We ran RPBE ΔSCF on r2SCAN+rVV10 geometries on a Se atom (bonded to 2 Si) of gaseous bis(trimethylsilyl)selenium (Se(SiMe3)2) (isolated molecule) (remark: its lab check passed, but lacked some of these elements; its calibration, in a metal, may not carry over) and found that its Se 3d5/2 binding energy (referenced to the vacuum level, calibrated to one measured line) is 59.68 eV.
When a Se atom (bonded to Si and 2 Ni of the surface) of reacted H2Se (split into Se (on Ni and Si) and 2 × H (on Si)) on bare NiSi(010), in the setting Pnma, whose b is the shortest axis (coverage 0.89 per nm²) is calculated with RPBE ΔSCF on r2SCAN+rVV10 geometries (remark: its lab check passed, but had no case like this; the thin slab distorts; the surface is metastable, as it has a lower form; its calibration, in a metal, may not carry over; other products may be lower), the Se 3d5/2 BE (vs. E_F, one-point calibration to experiment) is 53.64 eV.
When a Se atom (in HSe; bonded to H, and to Hf of the surface; accepting an H bond from O) of reacted H2Se (split into HSe (on Hf) and H (on O)) on (-111)-oriented monoclinic HfO2 after surface hydroxylation (2.3 × 10¹⁴ terminal and 2.3 × 10¹⁴ bridging OH groups/cm²) (coverage 0.76 per nm²) is calculated with r2SCAN ΔSCF on r2SCAN+rVV10 geometries (remark: its lab check passed, but had no case like this; its calibration, in a metal, may not carry over; other products may be lower), the Se 3d5/2 XPS binding energy referred to the vacuum level of the surface before adsorption and calibrated to a single measured peak is 59.01 eV.
When a Se atom (bonded to 2 H, and to Cu of the surface) of intact adsorbed H2Se on bare Cu(111) slab (coverage 1.14 per nm²) is calculated with RPBE ΔSCF on r2SCAN+rVV10 geometries (remark: its lab check passed, but had no case like this; its calibration, in a metal, may not carry over), the Se 3d5/2 BE (vs. E_F, one-point calibration to experiment) is 56.07 eV.
When a Se atom (bonded to 2 C) of gaseous diethylselenium (SeEt2) (isolated molecule) is calculated with HSE06 ΔSCF on r2SCAN+rVV10 geometries (remark: its lab check passed, but lacked some of these elements; its calibration, in a metal, may not carry over), the Se 3d5/2 binding energy (referenced to the vacuum level, calibrated to one measured line) is 60.80 eV.
We ran HSE06 ΔSCF on r2SCAN+rVV10 geometries on a Se atom (in HSe, which has no bond to the surface; bonded to H; accepting 4 H bonds from N) of reacted H2Se (split into HSe (with no bond to the surface) and H (on N)) on β-Si3N4(0001) slab terminated by 6.0 NH2 and 6.0 NH per square nanometer of surface (coverage 0.67 per nm²) (remark: its lab check passed, but had no case like this; its calibration, in a metal, may not carry over; other products may be lower) and found that its Se 3d5/2 XPS binding energy referred to the vacuum level of the surface before adsorption and calibrated to a single measured peak is 56.91 eV.